r²SCAN with a full core hole run on amorphous InGaZnO4 quenched at 3 K/ps, O atom (neighbours Ga at 1.81 Å (which has 4 O), Ga at 1.94 Å (5 O), In at 2.29 Å (6 O), In at 2.29 Å (6 O)), defect-free, melt-quenched sample 8, broadened by 1 eV, energy scale aligned to the experimental peak of ZnO (remark: not checked against measurements; a learned potential made the glass) finished: maximum cross-section σ_max of the 1st of 2 O K-edge absorption peaks = 0.86 Mb, O K-edge absorption cross section at the 2nd of 2 peaks = 1.01 Mb
LAK with a full core hole on r²SCAN geometries run on amorphous In-Ga-Zn oxide (In:Ga:Zn = 1:4:1), O atom (neighbours Ga at 1.83 Å (which has 4 O), Ga at 1.89 Å (4 O), In at 2.20 Å (5 O)), defect-free, quenched sample 3, 1 eV broadening, energy scale calibrated to ZnO's measured peak (remark: not checked against measurements; a learned potential made the glass) finished: maximum cross-section σ_max of the 1st of 4 O K-edge absorption peaks = 1.29 Mb, O K-edge absorption cross section at the 2nd of 4 peaks = 1.01 Mb, photoabsorption cross-section σ at the 3rd of 4 O K-edge peaks = 0.73 Mb, maximum cross-section of the 4th of 4 peaks in the O K-edge absorption spectrum = 0.41 Mb